Calculations on a surface Si atom (bonded to 3 Co and 2 Si, and to Cl of the adsorbate; level with the adsorbate-free surface's top heavy atom; one of 2 alike) beside intact adsorbed MoCl5 on (111)-oriented CoSi2 with a bare surface ending in the atomic planes Si, Co, Si (coverage 0.91 per nm²) with r2SCAN+rVV10 (remark: at best metastable, as a reacted form is lower) yield a shortest bond length Si-Co of 2.20 Å, a longest bond length Si-Co of 2.33 Å, a shortest bond length Si-Si of 2.55 Å, a longest bond length Si-Si of 2.57 Å and a bond length Si-Cl (to the adsorbate) of 2.46 Å.

With PW6B95-D3(BJ)//ωB97X-D3(BJ), we obtain for the association complex formed by ZrH2Cl2 and SiH4 in the gas phase before they exchange ligands to yield ZrH3Cl and SiH3Cl (singlet) (remark: not checked against measurements) an enthalpy at 298 K relative to the separated reactants of -45.6 kJ/mol.

With detailed balance with unit sticking on RPBE//rev-vdW-DF2, we obtain for CH3CH(CH3)NH2 adsorbed on Al-terminated NiAl(100) (remark: the same calculation in rev-vdW-DF2 missed its lab check on binding energies) a log10 of the desorption rate constant in s⁻¹ (200 °C) of 9.1, a log10 of the desorption rate constant in s⁻¹ (300 °C) of 10.4 and a log10 of the desorption rate constant in s⁻¹ (400 °C) of 11.3.

Calculations on AlAs (F-43m) with S on 6.25% of the As sites (1.4×10²¹ cm⁻³) (periodic array of neutral dopants, at the undoped r2SCAN lattice, no spin-orbit coupling) with HSE06 on r2SCAN geometries (remark: not checked against measurements) yield a number of free electrons per dopant of 1 and a theoretical band gap of the undoped host of 2.085 eV.

With RPBE, we obtain for F at the Cu(111)/TaN(0001) coincidence interface with N-terminated WC-type TaN (one solute atom per 0.66 nm², matched at 4:3 surface cells, rotated by 30°, TaN strained by -0.6% and -0.6%) (remark: not checked against measurements; an idealized interface, with no sites tried inside the TaN) a segregation energy from a substitutional site in bulk Cu (negative if bound) (most stable site) of -0.69 eV.

With HSEsol, we obtain for Li on Ga's site next to S on N's site in wurtzite GaN (P63mc) (in its lowest form at each charge) (remark: not checked against measurements) a relaxation volume (charge 0) of 11.2 Å³, a slope of the formation energy with tensile biaxial strain in the (001) plane (charge 0) of -255 meV/%, a slope of the formation energy with tensile strain under uniaxial stress along [100] (charge 0, minimum over orientations) of -99 meV/% and a slope of the formation energy with tensile strain under uniaxial stress along [100] (charge 0, maximum over orientations) of -79 meV/%.

With RPBE//r2SCAN+rVV10, we obtain for the reaction Zr(CH3)3* + F* + CH4(g) → Zr(CH3)4* + HF(g) at a top Zr atom (originally bonded to 6 F; already out on the surface, 6.4 Å from its lattice site) on fluorine-terminated m-ZrO2(-111) with a F surface density of 18.0 nm⁻² (in a rebuilt form of the surface, 1.33 nm² cell) (remark: not checked against measurements; the surface has many rebuilt forms, and lower ones may exist; the surface is metastable, as it has a lower form) a reaction energy of the ligand's uptake of 3.28 eV.

With r2SCAN meta-GGA, we obtain for an O atom (bonded to 3 Ga; 3.67 Å from the defect) at interstitial H (charge +1; as a hydroxyl; nearest metals Ga at 2.4 Å, In at 2.8 Å, Ga at 2.8 Å, Ga at 3.0 Å and In at 3.1 Å) in amorphous oxide with a metal composition of In:Ga:Zn = 1:4:1 (remark: not checked against measurements; a learned potential made the glass; without the cell's charged background, about 0.2 eV higher per unit of positive charge; with the core hole its sign may differ) an initial-state O 1s binding-energy shift (relative to its element's mean in the defect-free film) of -0.19 eV and an initial-state O 1s binding-energy shift (relative to the same atom without the defect) of 0.17 eV.

With ωB97M-V//ωB97X-D3(BJ), we obtain for the gas-phase dissociation PtCl2(cod)⁺ → PtCl(cod)⁺ + Cl (cod: 1,5-cyclooctadiene) (remark: not checked against measurements) a dissociation energy at 0 K of 1.54 eV.

Calculations on the reaction of adsorbed Al(CH3)3 with adsorbed WO2Cl2 to form adsorbed Al(CH3)3Cl and WO2Cl on W(110) with harmonic transition-state theory on rev-vdW-DF2 (remark: this method missed its lab check on barriers; a pose with a barely broken bond is lower; close to its periodic image, so may depend on the cell's size; only an estimate, as no saddle converged; further bonds break past the saddle) yield a log10 of the forward rate constant in s⁻¹ (200 °C, per site at unit coverages) of -4.7, a log10 of the forward rate constant in s⁻¹ (300 °C, per site at unit coverages) of -1.5 and a log10 of the forward rate constant in s⁻¹ (400 °C, per site at unit coverages) of 0.7.

Calculations on GaAs (space group F-43m) doped with 3.4×10²⁰ cm⁻³ Hg occupying 1.56% of the Ga sublattice (periodic array of neutral dopants, at the undoped r2SCAN lattice, no spin-orbit coupling) with r2SCAN meta-GGA (remark: not checked against measurements) yield a Fermi level below the valence band edge (undoped host with as many holes in rigid bands) of 0.143 eV and a density of states at the Fermi level (undoped host with as many holes in rigid bands) of 3.7e+21 per eV per cm³.

Calculations on the aqueous cleavage of the Si-O bond of Si(C2H5)(OH)2-OSiH3 (a cluster model of a low-k film or a silane's monolayer) by H3PO4 (3 further explicit waters, etchant at 1 mol/L, associative path) with PBE0-D3(BJ)/SMD//B3LYP-D4 (remark: this method missed its lab check) yield a Gibbs energy of the product complex relative to the separated reactants (25 °C) of 18.5 kJ/mol.

With r2SCAN meta-GGA, we obtain for lithium-site lead (PbLi) in ferroelectric lithium niobate (R3c) a distance from the Pb atom to its nearest neighbour, O (charge +3) of 2.09 Å, a displacement of the Pb atom from the lattice site (charge +3) of 0.15 Å, a distance from the Pb atom to its nearest neighbour, O (charge +1) of 2.31 Å and a displacement of the Pb atom from the lattice site (charge +1) of 0.44 Å.

Calculations on the band of the O-H stretch of weakly hydrogen-bonded OH bonded to Si (one mode per cell) at the reacting site after the step O-SiMe3* + Sn(NMe2)4 → O-Sn(NMe2)3* + SiMe3(NMe2) (earlier: SiMe3(NMe2) binds at O-H and loses NMe2 as HNMe2) on hydroxylated α-cristobalite SiO2(101) (single silanols, 4.9 OH/nm²) (1.6 nm² cell) with r2SCAN+rVV10 (remark: such values missed their lab check in r2SCAN+rVV10; the product may have lower forms; rough for a hydrogen-bonded group) yield an anharmonic wavenumber (Morse estimate) of 3504 cm-1.

With PW6B95-D3(BJ)//ωB97X-D3(BJ), we obtain for the product complex of the gas-phase protolysis Rh(CH2CHCHCH2)Cp + CH3SH → Rh(CH2CHCHCH2)(CH3S) + CpH (singlet) (remark: not checked against measurements) an enthalpy at 298 K relative to the separated reactants of 32.0 kJ/mol.

Calculations on cubic GaSb (gallium antimonide) (F-43m) (in uniaxial strain normal to (100), lateral lattice held) with r2SCAN meta-GGA yield a volume change (at 1.2% tensile strain) of 1.2 %, a volume change (at 3% tensile strain) of 3.0 %, a volume change (at 6% tensile strain) of 6.0 %, a volume change (at 9% tensile strain) of 9.0 %, a volume change (at 12% tensile strain) of 12.0 % and a volume change (at 15% tensile strain) of 15.0 %.

Calculations on the etch step (*Ge)GeH(OH)2 + HF(g) → *GeH + GeHF(OH)2(g) (HF breaking the last Ge-Ge back bond) on (111)-oriented germanium in which every top surface atom carries one H atom (1.25 nm² cell) with r2SCAN+rVV10 (remark: this method missed its lab check on barriers) yield an activation barrier (from the adsorbed state) of 1.85 eV, a transition-state energy (relative to the separated reactants) of 1.27 eV and a reverse barrier (from the adsorbed products) of 1.61 eV.

With DFT (PBEsol), we obtain for Co substituting for Ru at the coincidence interface of RuAl(110) with Ti-terminated TiN(111) (one solute atom per 1.64 nm², matched at 13:21 surface cells, rotated by 11.3°, TiN strained by 1.7% and -1.2%) (remark: the same calculation in r2SCAN missed its lab check; an idealized interface, with no sites tried inside the TiN; the conductor would break within itself first) a Rice-Wang change in the work of separation per solute atom (negative if embrittling) (solute on the RuAl fracture surface) of 0.21 eV.

With RPBE//r2SCAN+rVV10, we obtain for the reaction Fe(hfac)* + 2 F* → Fe vacancy + FeF2(hfac)(g) at a top Fe atom (originally bonded to 5 F) on fivefold site of FeF3(01-12) (1.33 nm² cell) (remark: not checked against measurements) a desorption energy of the etch product of 1.26 eV.

With r2SCAN meta-GGA, we obtain for an indium antisite on the phosphorus site (InP) in InP (indium phosphide) (net spin 1 μB at charge -1 and 0 μB at charge -2) (remark: one charge would lose its carrier to a band; such values missed their lab check) a relaxation energy (charge -1, from the geometry of charge -2) of 0.20 eV, a Huang Rhys factor (charge -1, from the geometry of charge -2) of 16, an effective phonon energy (charge -1, along the -1/-2 configuration coordinate) of 12 meV, a relaxation energy (charge -2, from the geometry of charge -1) of 0.21 eV, a Huang Rhys factor (charge -2, from the geometry of charge -1) of 16 and an effective phonon energy (charge -2, along the -1/-2 configuration coordinate) of 12 meV.

With r2SCAN meta-GGA, we obtain for titanium interstitial migration in rutile germanium dioxide (P4_2/mnm) (path: the lowest for long-range travel along one line, charge +2) (remark: not checked against measurements) a lowest principal value of the saddle's elastic dipole less the ground state's orientation average (positive if it expands the crystal) of -18.7 eV, a middle principal value of the saddle's elastic dipole less the ground state's orientation average (positive if it expands the crystal) of -13.8 eV and a highest principal value of the saddle's elastic dipole less the ground state's orientation average (positive if it expands the crystal) of 8.6 eV.

With PBE0-D3(BJ)//ωB97X-D3(BJ), we obtain for the gas-phase reaction ReF6 + HI → ReF5I + HF (remark: the same calculation in ωB97M-V missed its lab check on activation energies; strong spin-orbit coupling is left out) an activation enthalpy at 298 K (from separated reactants, doublet path) of 103.1 kJ/mol.

Calculations on dissolved Cd in cubic Mo3Si (trimolybdenum silicide) (Pm-3n) (rich limits set by the pure elements or spontaneous vacancies, ignoring other compounds) with PBEsol on r2SCAN geometries (remark: not checked against measurements; this route is in doubt) yield an equilibrium activation energy of diffusion as an interstitial, from its most stable site (Mo-rich) of 8.91 eV and an equilibrium activation energy of diffusion as an interstitial, from its most stable site (Si-rich) of 7.43 eV.

With HSE06 hybrid DFT, we obtain for magnesium-site tin (SnMg) in cubic MgZn3Se4 (P-43m) (an ordered alloy, with the pure elements as reservoirs) (remark: not checked against measurements) a formation energy with Fermi level in mid gap of 2.95 eV, a most stable charge with Fermi level in mid gap of 2 e, a formation energy with Fermi level at valence band top (charge +2) of 0.31 eV, a formation energy with Fermi level at valence band top (charge +1) of 1.75 eV and a formation energy with Fermi level at valence band top (charge 0) of 3.50 eV.